DFT results

BiBr2F in Immm, no. 71 by r²SCAN+rVV10 → incompressibility 23 GPa
MgCd2ZnO4 in Imma, no. 74 by a search for surface states (r²SCAN+rVV10) (remark: may differ on a face or cut of like energy) → calculated in-gap extent of unoccupied surface states below the bulk CBM 0.03 eV, calculated intrusion of filled surface bands into the bulk gap 0.04 eV, calculated energy range of the band gap covered by surface states 0.07 eV
GdNi4B(0001) surface in P6/mmm, no. 191 by r2SCAN → r²SCAN adsorption energy of O -1.41 eV, r²SCAN adsorption energy of C 1.59 eV, r²SCAN adsorption energy difference ΔE_C* − ΔE_O* 3.006 eV
Pd7Te(110) surface in Fm-3m, no. 225 by r2SCAN → γ_surf 1.35 J/m^2
NdGaSb2 in I-42d, no. 122 by r²SCANh (remark: 4f moments left out) → total magnetic moment per atom 0.00 μB/atom
Ba4In2Te2Se5 in P4/mbm, no. 127, K_Ba by r²SCAN+rVV10, against HSE06's band edges → acceptor level above the VBM 0.47 eV, ionisation energy of the defect's deepest level with respect to the closer band edge 0.47 eV
thortveitite-type indium disilicate, Fe_i by r²SCAN, against HSE06's band edges → ionisation energy of the defect's deepest level with respect to the closer band edge 1.37 eV
Sc5SnTe5 in C2/m, no. 12 by r2SCAN → incompressibility 55 GPa
CaLa5S8 in I-4, no. 82 by r²SCAN+rVV10 → shear modulus 37 GPa, Young's modulus 95 GPa
La3BiO6 in Ibca by r2SCAN → ΔH_f -3.05 eV/atom
Pt11InGe24 in P2/m, no. 10, dilute-limit In incorporation by r2SCAN (remark: with the In on Ge) → dopant solution energy 0.24 eV, dopant solution energy at the solubility limit 0.65 eV, solute misfit volume ΔV 7.9 Å^3, vacancy–solute binding energy E_b 0.58 eV
Al2VO5 in Cmcm, (011) surface by r²SCAN+U+rVV10 → IP 5.26 eV
BaIn2Te4 in Cccm, no. 66 by r²SCAN+rVV10 → ΔH_f -0.96 eV/atom
Ge3Te2S in P-3m1, no. 164 by r²SCAN+rVV10 → mass density 5.89 g/cm³, energy relative to competing phases 101 meV atom⁻¹, cohesion energy 3.42 eV/atom
Mg3HgCd8Te12 in P1, no. 1 by HSEsol → calculated E_g (with SOC) 1.41 eV, mass density 5.55 g/cm³, energy relative to competing phases 3 meV atom⁻¹
MgZnTeSe in R3m, no. 160 by HSE06 → calculated E_g^dir 2.54 eV, calculated E_g (with SOC) 2.25 eV